Within transition-state theory on HSE06-D3(BJ)//r2SCAN+rVV10, the reaction Al(CH3)3(g) → Al(CH3)2* + CH3* (dissociative adsorption; Al(CH3)2 goes to the N atom and CH3 to the Ga atom) at two top atoms that face each other across a trough (bare Ga and bare N) on clean GaN(10-10) surface (1.32 nm² cell) (remark: r2SCAN+rVV10 missed its lab check on barriers) is found to have a log10 of the rate constant of crossing the barrier in s⁻¹ (from the adsorbed state, 700 °C) of 11.6, a log10 of the rate constant of crossing the barrier in s⁻¹ (from the adsorbed state, 900 °C) of 11.7 and a log10 of the rate constant of crossing the barrier in s⁻¹ (from the adsorbed state, 1100 °C) of 11.7.
The reaction O-H* + InMe3 → O-InMe2* + CH4 (first ligand exchange) on Ge(100)-(2×1) with 0.5 ML OH and 0.5 ML H, one of each per dimer, every OH on the same side of the dimer row (1.28 nm² cell) was studied in transition-state theory on HSE06-D3(BJ)//r2SCAN+rVV10 (remark: r2SCAN+rVV10 missed its lab check on barriers), where its log10 of the rate constant of crossing the barrier in s⁻¹ (from the adsorbed state, 300 °C) equals 6.5 and its log10 of the rate constant of crossing the barrier in s⁻¹ (from the adsorbed state, 400 °C) equals 7.5.
Within transition-state theory on rev-vdW-DF2//r2SCAN+rVV10, the reaction B(C2H5)3(g) + NH2* → NH(B(C2H5)2)* + C2H6(g) (exchange with a surface group; the two bonds swap partners) at a surface In atom on H-terminated InN(0001) apart from the reaction site (H on three top atoms in four, a neighbouring In bears H, 1.30 nm² cell) (remark: not checked against measurements; the surface rearranged as it relaxed) is found to have a log10 of the rate constant of crossing the barrier in s⁻¹ (from an intermediate, 400 °C) of 4.1, a log10 of the rate constant of crossing the barrier in s⁻¹ (from an intermediate, 550 °C) of 5.7 and a log10 of the rate constant of crossing the barrier in s⁻¹ (from an intermediate, 700 °C) of 6.8.
The ligand transfer O* + POCl3 → O-POCl2* + Cl*, which hands Cl to a top Zn atom (originally bonded to 3 O) on ZnO(10-10) (wurtzite, P6_3mc, bare surface) (1.34 nm² cell) was studied in transition-state theory on r2SCAN+rVV10 (remark: not checked against measurements), where its log10 of the rate constant of crossing the barrier in s⁻¹ (from the adsorbed state, 150 °C) equals 9.6, its log10 of the rate constant of crossing the barrier in s⁻¹ (from the adsorbed state, 250 °C) equals 10.0 and its log10 of the rate constant of crossing the barrier in s⁻¹ (from the adsorbed state, 350 °C) equals 10.3.
The reaction O-H* + O-ZrCl3* → (O)2ZrCl2* + HCl (later ligand exchange; following O-H* + ZrCl4 → O-ZrCl3* + HCl; the grafted Zr is bonded to two O and one OH of the surface) on monoclinic HfO2(-111) hydroxylated to 2.3 terminal OH/nm² and 2.3 bridging OH/nm² (1.31 nm² cell) was studied in transition-state theory on RPBE//r2SCAN+rVV10 (remark: r2SCAN+rVV10 missed its lab check on barriers; a lower path may exist), where its log10 of the rate constant of crossing the barrier in s⁻¹ (100 °C) equals -4.0, its log10 of the rate constant of crossing the barrier in s⁻¹ (200 °C) equals -0.3, its log10 of the rate constant of crossing the barrier in s⁻¹ (300 °C) equals 2.1 and its log10 of the rate constant of crossing the barrier in s⁻¹ (400 °C) equals 3.8.
The reaction Se (adatom) + Si (top layer) → Se (top layer) + Si (adatom) (an adatom's exchange into the top layer) on clean Si0.5Ge0.5(001)-(2×1) at the in-plane lattice constant of Si (−2.0% strain) (2.36 nm² cell) was studied in transition-state theory on rev-vdW-DF2//r2SCAN+rVV10 (remark: not checked against measurements; its electronic state is in doubt; one random arrangement of the alloy), where its log10 of the rate constant of crossing the barrier in s⁻¹ (400 °C) equals 2.0, its log10 of the rate constant of crossing the barrier in s⁻¹ (600 °C) equals 4.5, its log10 of the rate constant of crossing the barrier in s⁻¹ (800 °C) equals 6.1 and its log10 of the rate constant of crossing the barrier in s⁻¹ (1000 °C) equals 7.2.
The reaction O-H* + GeF4 → O-GeF3* + HF (first ligand exchange) on hydroxylated α-Al2O3(0001) slab carrying 15.3 bridging OH groups per square nanometre (1.37 nm² cell) was studied in transition-state theory on rev-vdW-DF2//r2SCAN+rVV10 (remark: r2SCAN+rVV10 missed its lab check on barriers; the products lie above the transition state), where its log10 of the rate constant of crossing the barrier in s⁻¹ (from an intermediate, 100 °C) equals 6.7, its log10 of the rate constant of crossing the barrier in s⁻¹ (from an intermediate, 200 °C) equals 8.1, its log10 of the rate constant of crossing the barrier in s⁻¹ (from an intermediate, 300 °C) equals 8.9 and its log10 of the rate constant of crossing the barrier in s⁻¹ (from an intermediate, 400 °C) equals 9.6.
The ligand transfer F* + Ga(CH3)3 → CH3* + GaF(CH3)2, which hands CH3 to a top Sn atom (originally bonded to 6 F) on SnF4(001) surface (1.65 nm² cell) was studied in transition-state theory on rev-vdW-DF2//r2SCAN+rVV10 (remark: r2SCAN+rVV10 missed its lab check on barriers; its electronic state is in doubt), where its log10 of the rate constant of crossing the barrier in s⁻¹ (from the adsorbed state, 150 °C) equals 4.9, its log10 of the rate constant of crossing the barrier in s⁻¹ (from the adsorbed state, 250 °C) equals 6.1 and its log10 of the rate constant of crossing the barrier in s⁻¹ (from the adsorbed state, 350 °C) equals 7.0.
The reaction BH3 → BH2* + H* (dissociative adsorption) on Co(0001) surface, no adsorbates or surface termination groups (0.84 nm² cell) was studied in transition-state theory on RPBE//r2SCAN+rVV10 (remark: r2SCAN+rVV10 missed its lab check on barriers), where its log10 of the rate constant of crossing the barrier in s⁻¹ (from the adsorbed state, 100 °C) equals 11.0, its log10 of the rate constant of crossing the barrier in s⁻¹ (from the adsorbed state, 200 °C) equals 11.6, its log10 of the rate constant of crossing the barrier in s⁻¹ (from the adsorbed state, 300 °C) equals 11.9 and its log10 of the rate constant of crossing the barrier in s⁻¹ (from the adsorbed state, 400 °C) equals 12.2.
Within transition-state theory on rev-vdW-DF2//r2SCAN+rVV10, the reaction O-Ti(NMe2)3* + H2O → O-Ti(NMe2)2(OH)* + HNMe2 (co-reactant's ligand exchange; following O-H* + Ti(NMe2)4 → O-Ti(NMe2)3* + HNMe2; the grafted Ti is bonded to two O and one OH of the surface) on amorphous Ta2O5 with 4.7 OH per nm² (1.27 nm² cell) (remark: r2SCAN+rVV10 missed its lab check on barriers; a barrierless path may exist; a higher saddle may lie on the way; a lower path may exist; one patch of a glass that a learned potential made; other bonds change too) is found to have a log10 of the rate constant of crossing the barrier in s⁻¹ (from the adsorbed state, 100 °C) of 10.2, a log10 of the rate constant of crossing the barrier in s⁻¹ (from the adsorbed state, 200 °C) of 11.1, a log10 of the rate constant of crossing the barrier in s⁻¹ (from the adsorbed state, 300 °C) of 11.6 and a log10 of the rate constant of crossing the barrier in s⁻¹ (from the adsorbed state, 400 °C) of 12.0.
Within transition-state theory on r2SCAN+rVV10, the reaction CH3* + H* → CH4(g) (recombinative desorption) at the two atoms of one dimer (Si-CH3 and Si-H) on otherwise H-covered 3C-SiC(001)-2×1 (1.52 nm² cell) (remark: this method missed its lab check on barriers; a higher saddle may lie on the way; other bonds change too) is found to have a log10 of the rate constant of crossing the barrier in s⁻¹ (1100 °C) of 1.2, a log10 of the rate constant of crossing the barrier in s⁻¹ (1350 °C) of 3.2 and a log10 of the rate constant of crossing the barrier in s⁻¹ (1600 °C) of 4.7.
Within transition-state theory on r2SCAN+rVV10, the reaction O-SiH3* + H2O2 → O-SiH2(OH)* + H2O (oxidant's insertion; following O-H* + SiH3(NiPr2) → O-SiH3* + HNiPr2; the grafted Si is bonded to one O of the surface) on α-cristobalite SiO2(101) with 4.9 single silanols per nm² (1.63 nm² cell) (remark: not checked against measurements) is found to have a log10 of the rate constant of crossing the barrier in s⁻¹ (from the adsorbed state, 300 °C) of 6.2 and a log10 of the rate constant of crossing the barrier in s⁻¹ (from the adsorbed state, 400 °C) of 7.0.
Within transition-state theory on HSE06-D3(BJ)//r2SCAN+rVV10, the reaction P (second layer) + Ge (top layer) → P (top layer) + Ge (second layer) (direct exchange between the top two layers; the two bonded atoms swap places directly, with no adatom or vacancy to help) on adsorbate-free Ge(001)-(2×1) (2.56 nm² cell) (remark: not checked against measurements; its electronic state is in doubt; the reference surface relaxed to a lower form) is found to have a log10 of the rate constant of crossing the barrier in s⁻¹ (300 °C) of -1.9, a log10 of the rate constant of crossing the barrier in s⁻¹ (400 °C) of 0.4 and a log10 of the rate constant of crossing the barrier in s⁻¹ (500 °C) of 2.1.
The reaction PH2C(CH3)3(g) → PHC(CH3)3* + H* (dissociative adsorption; PHC(CH3)3 goes to the Si rest atom and H to the Si adatom) at an adatom and the nearest rest atom (bare Si and bare Si) on clean Si(111)-2x2, adatom model (1.54 nm² cell) was studied in transition-state theory on rev-vdW-DF2//r2SCAN+rVV10 (remark: r2SCAN+rVV10 missed its lab check on barriers; the path was followed in a higher electronic state; the surface has already gained unpaired spins), where its log10 of the rate constant of crossing the barrier in s⁻¹ (from the adsorbed state, 400 °C) equals 12.1, its log10 of the rate constant of crossing the barrier in s⁻¹ (from the adsorbed state, 600 °C) equals 12.3, its log10 of the rate constant of crossing the barrier in s⁻¹ (from the adsorbed state, 800 °C) equals 12.4 and its log10 of the rate constant of crossing the barrier in s⁻¹ (from the adsorbed state, 1000 °C) equals 12.5.
Within transition-state theory on ωB97M-V//r2SCAN+rVV10, the reaction OH* + H2S → SH* + H2O (surface group's replacement) on hydroxylated bixbyite In2O3(111) with 3.4×10¹⁴ cm⁻² bridging OH groups (1.78 nm² cell) (remark: not checked against measurements; a barrierless path may exist; the product isn't quite the equation's; the saddle may be that of another motion) is found to have a log10 of the rate constant of crossing the barrier in s⁻¹ (from an intermediate, 100 °C) of 9.8, a log10 of the rate constant of crossing the barrier in s⁻¹ (from an intermediate, 200 °C) of 10.3, a log10 of the rate constant of crossing the barrier in s⁻¹ (from an intermediate, 300 °C) of 10.6 and a log10 of the rate constant of crossing the barrier in s⁻¹ (from an intermediate, 400 °C) of 10.9.
The reaction PH2C(CH3)3(g) → PHC(CH3)3* + H* (dissociative adsorption; PHC(CH3)3 goes to the Ga atom and H to the Sb atom) at two bonded surface atoms (bare Ga and bare Sb) on clean GaSb(110) surface (1.58 nm² cell) was studied in transition-state theory on rev-vdW-DF2//r2SCAN+rVV10 (remark: r2SCAN+rVV10 missed its lab check on barriers), where its log10 of the rate constant of crossing the barrier in s⁻¹ (from the adsorbed state, 400 °C) equals 2.5, its log10 of the rate constant of crossing the barrier in s⁻¹ (from the adsorbed state, 550 °C) equals 4.4 and its log10 of the rate constant of crossing the barrier in s⁻¹ (from the adsorbed state, 700 °C) equals 5.8.
Within transition-state theory on r2SCAN+rVV10, the reaction O-In(NMe2)2* + H2O → O-In(NMe2)(OH)* + HNMe2 (co-reactant's ligand exchange; following O-H* + In(NMe2)3 → O-In(NMe2)2* + HNMe2; the grafted In is bonded to one O and one OH of the surface) on hydroxylated rutile SnO2(110), with 4.7 terminal OH and 4.7 bridging OH per nm² (1.29 nm² cell) (remark: this method missed its lab check on barriers; sensitive to the slab's thickness; the products lie above the transition state; the starting fragment isn't quite the equation's) is found to have a log10 of the rate constant of crossing the barrier in s⁻¹ (from the adsorbed state, 100 °C) of 7.0, a log10 of the rate constant of crossing the barrier in s⁻¹ (from the adsorbed state, 200 °C) of 8.2, a log10 of the rate constant of crossing the barrier in s⁻¹ (from the adsorbed state, 300 °C) of 9.1 and a log10 of the rate constant of crossing the barrier in s⁻¹ (from the adsorbed state, 400 °C) of 9.7.
Within transition-state theory on r2SCAN+rVV10, the reaction AlCl3 → AlCl2* + Cl* (dissociative adsorption) on clean anatase (101) face of TiO2 (1.16 nm² cell) (remark: this method missed its lab check on barriers) is found to have a log10 of the rate constant of crossing the barrier in s⁻¹ (from the adsorbed state, 100 °C) of -0.7, a log10 of the rate constant of crossing the barrier in s⁻¹ (from the adsorbed state, 200 °C) of 2.1, a log10 of the rate constant of crossing the barrier in s⁻¹ (from the adsorbed state, 300 °C) of 3.9 and a log10 of the rate constant of crossing the barrier in s⁻¹ (from the adsorbed state, 400 °C) of 5.2.
The etch step (*N)2(*NH)SiF + HF(g) + iPrOH(g) → (*N)2SiF2···*NH2 + CH3(CH(CH3)(OH))(g) (HF adding across the Si-N back bond (to *NH), with iPrOH as the proton's relay) on β-Si3N4(0001) terminated with 6.0 NH2/nm² and 6.0 NH/nm² (1.50 nm² cell) was studied in transition-state theory on HSE06-D3(BJ)//r2SCAN+rVV10 (remark: r2SCAN+rVV10 missed its lab check on barriers; the products lie above the transition state), where its log10 of the rate constant of crossing the barrier in s⁻¹ (from the adsorbed state, 25 °C) equals -8.9, its log10 of the rate constant of crossing the barrier in s⁻¹ (from the adsorbed state, 250 °C) equals 0.3 and its log10 of the rate constant of crossing the barrier in s⁻¹ (from the adsorbed state, 600 °C) equals 5.2.
The etch step (*Si)Ge(OH)3 + H2O(g) + H2O(g) → *SiH + Ge(OH)4(g) + H2O(g) (H2O breaking the last Ge-Si back bond, with a second H2O as the proton's relay; once the site has reacted with 2 H2O) on H-terminated Si0.5Ge0.5(100)-(2×1) with one H per dimer atom (at the Ge that starts bonded to O at 1.78, O at 1.79, O at 1.80 and Si at 2.40 Å, whose 2.40 Å bond breaks, 1.22 nm² cell) was studied in transition-state theory on r2SCAN+rVV10 (remark: this method missed its lab check on barriers; one random arrangement of the alloy; the relay never takes the proton), where its log10 of the rate constant of crossing the barrier in s⁻¹ (from the adsorbed state, 25 °C) equals -20.9, its log10 of the rate constant of crossing the barrier in s⁻¹ (from the adsorbed state, 250 °C) equals -6.7 and its log10 of the rate constant of crossing the barrier in s⁻¹ (from the adsorbed state, 600 °C) equals 0.8.
Within transition-state theory on HSE06-D3(BJ)//r2SCAN+rVV10, the reaction F* + H* → HF(g) (recombinative desorption) at the two atoms of one dimer (Ge-F and Sn-H) on otherwise bare Ge(001)-(2×1) (2.56 nm² cell) (remark: r2SCAN+rVV10 missed its lab check on barriers) is found to have a log10 of the rate constant of crossing the barrier in s⁻¹ (300 °C) of -1.5, a log10 of the rate constant of crossing the barrier in s⁻¹ (400 °C) of 0.7 and a log10 of the rate constant of crossing the barrier in s⁻¹ (500 °C) of 2.3.
The reaction O-La(C5H5)2* + H2O → O-La(C5H5)(OH)* + CpH (co-reactant's ligand exchange; following O-H* + LaCp3 → O-La(C5H5)2* + CpH; the grafted La is bonded to one O and two OH of the surface) on hydroxylated hexagonal La2O3(0001) surface with 10.0 OH/nm² (1.20 nm² cell) was studied in transition-state theory on r2SCAN+rVV10 (remark: this method missed its lab check on barriers; the barrier may be largely the molecule's release from another site; the products lie above the transition state; the reference surface relaxed to a lower form; the surface rearranged as it relaxed), where its log10 of the rate constant of crossing the barrier in s⁻¹ (from the adsorbed state, 400 °C) equals 7.5.
The reaction TiCl4 → TiCl3* + Cl* (dissociative adsorption) on bare Cu2O(111) (1.24 nm² cell) was studied in transition-state theory on RPBE//r2SCAN+rVV10 (remark: r2SCAN+rVV10 missed its lab check on barriers; other bonds change too), where its log10 of the rate constant of crossing the barrier in s⁻¹ (from the adsorbed state, 100 °C) equals 8.6, its log10 of the rate constant of crossing the barrier in s⁻¹ (from the adsorbed state, 200 °C) equals 9.6, its log10 of the rate constant of crossing the barrier in s⁻¹ (from the adsorbed state, 300 °C) equals 10.2 and its log10 of the rate constant of crossing the barrier in s⁻¹ (from the adsorbed state, 400 °C) equals 10.7.
Within transition-state theory on r2SCAN+rVV10, the etch step CCl4(g) → CCl3 (on 1 Ir) + Cl (on 1 Ir), where the CCl3 is held only through its Cl, with no bond from its C to the surface (CCl4 breaking its C-Cl bond) on adsorbate-free IrO2(110) (1.20 nm² cell) (remark: not checked against measurements) is found to have a log10 of the rate constant of crossing the barrier in s⁻¹ (from the adsorbed state, 25 °C) of 9.9, a log10 of the rate constant of crossing the barrier in s⁻¹ (from the adsorbed state, 250 °C) of 11.3 and a log10 of the rate constant of crossing the barrier in s⁻¹ (from the adsorbed state, 600 °C) of 12.1.